DFT results

* orthorhombic AgTe5 (Cmcm): r²SCAN+rVV10 layer-to-layer distance in the crystal 6.73 Å, shortest interlayer contact distance d_min 3.27 Å